Compound  Space group  System  Method  Remark  Result
monoclinic HfO2  P21/c  Ni on Hf's site, in the growth that favours it most, with chemical potentials relative to the elements of -1.31 eV for Ni and -9.21 eV for Hf  r2SCAN with HSE06 band edges  not checked against measurements  formation energy with Fermi level at valence band top (charge +2) 1.51 eV; formation energy with Fermi level at valence band top (charge +1) 2.60 eV; formation energy with Fermi level at valence band top (charge 0) 2.94 eV; formation energy with Fermi level at valence band top (charge -1) 4.36 eV; formation energy with Fermi level at valence band top (charge -2) 6.19 eV; formation energy with Fermi level at valence band top (charge -3) 11.26 eV
germanium (space group Fd-3m) with a substitutional arsenic concentration of 1.4×10²¹ atoms/cm³ (3.12 at.%)  -  periodically doped with neutral impurities, r2SCAN cell parameters from before doping, excluding SOC, CB edge read at the L point  TASK on r2SCAN geometries  not checked against measurements; the Fermi level is uncertain; the sampled k-points may miss some valleys  Fermi level above the conduction band edge 0.533 eV
a Si dangling bond (backed by two O and one Si) near the interface of SiO2 on Si0.75Ge0.25(110) strained to Si  -  1.4 Å into the amorphous SiO2 from interface 1, total charge 0, reaction: Si• + NH3 → Si-NH2 + H  r2SCAN+rVV10  one path at one site in one model; the released atom ends up bonded, not free; an end point may not be fully relaxed; not checked against measurements  energy of the initial state relative to the neutral dangling bond alone and NH3 in the gas -0.03 eV
alpha-quartz SiO2  -  Au interstitial, charge 0, spin 1/2, about C1 symmetry, nucleus: Si with 4 O at 1.62 to 1.71 Å and 1 Au at 2.42 Å, 2.42 Å from the atom with the most spin  PBEsol on HSE06 geometries  this charge is never the stable one; the isotropic part lacks core polarization  isotropic ²⁹Si hyperfine coupling a -42.6 MHz; axial ²⁹Si hyperfine coupling b (A∥ = a + 2b) -5.51 MHz
Si  -  Cd interstitial, charge +1, spin 1/2, about Td symmetry, nucleus: Si with 4 Si at 2.35 Å, 9.73 Å from the atom with the most spin, mean of 12 alike  hybrid DFT (HSE06)  this charge is never the stable one; probably depends on the cell's size; the isotropic part lacks core polarization  principal ²⁹Si hyperfine value (smallest in size) -3.27 MHz; principal ²⁹Si hyperfine value (middle in size) -3.43 MHz; principal ²⁹Si hyperfine value (largest in size) -4.19 MHz
bixbyite In2O3  Ia-3  Zn incorporated on the In sublattice, charge 0, spin 1/2, on the In site with 6 O at a mean 2.19 Å, about C2 symmetry, nucleus: In with 6 O at 2.12 to 2.24 Å, 4.93 Å from the atom with the most spin, mean of 2 alike  PBEsol on HSE06 geometries  a lower, rearranged state exists; the isotropic part lacks core polarization  isotropic ¹¹⁵In hyperfine coupling a -13.7 MHz; axial ¹¹⁵In hyperfine coupling b (A∥ = a + 2b) 0.73 MHz
one Hf atom on free-standing pristine monolayer GaSe  -  -  HSE06+rVV10 on r2SCAN+rVV10 geometries  the same calculation in r2SCAN+rVV10 missed its lab check; the highest hop lies on one face, not in the crossing  energy relative to the free atom (at the transition state for passing through) -0.89 eV
H2O* → OH* + H* on Al/Co-terminated CoAl(110)  -  -  r2SCAN+rVV10//rev-vdW-DF2  the same calculation in rev-vdW-DF2 missed its lab check; the slab's lower magnetic state isn't used  activation barrier from the adsorbed reactant 0.49 eV; energy of the transition state relative to the gas-phase reactant 0.01 eV
a-InGaZnO4 (cooling rate 270 K/ps)  -  O atom (bonded to 2 In, 1 Ga and 1 Zn at 1.94 to 2.23 Å), no defects, quench #3  LAK on r2SCAN geometries  such values missed their lab check; a learned potential made the glass  quadrupole coupling C_Q of ¹⁷O 3.39 MHz
hydrogen adatom on the TiSi (210) facet terminated by Si (axis convention b < c < a)  -  -  optB88-vdW//rev-vdW-DF2  the same calculation in rev-vdW-DF2 missed its lab check  formation energy (against H2(g)) -0.21 eV
slab model of the orthorhombic Pca21 ZrO2 (001) surface (free-standing, 6 cation layers)  -  polar axis: c, substitution: O → 2 Cl, substitutions per face per cell: 1, cell area: 27 Å², face labels: by as-cut polarization  one-shot HSE06 on r2SCAN+rVV10 orbitals and geometries  not checked against measurements; the film left that phase as it relaxed, and what it became depends on the search  excess energy per surface area (mean of both faces, relative to the crystal and free HCl and H2O at 0 K) 0.951 J/m²; energy relative to the bulk monoclinic (P21/c) phase and free HCl and H2O at 0 K 326.3 meV per cation
OH-terminated amorphous Al2O3 (7.2 OH nm⁻²)  -  reaction [C2H3O2]* + Mo(cht)(CO)3 → [C2H3O2]Mo(cht)(CO)2* + CO (Mo(cht)(CO)3 = tricarbonyl(cycloheptatriene)molybdenum) at a full inhibitor layer of acetic acid (bound by AcOH + OH* → C2H3O2* + H2O; 5.4 per nm²), 1.11 nm² periodic slab model  r2SCAN+rVV10  not checked against measurements; an unconfirmed saddle; one patch of a glass that a learned potential made; the reference layer relaxed to a lower form; the slab has a lower form  transition-state energy (relative to the separated reactants) 0.99 eV; activation barrier (from the adsorbed state) 1.73 eV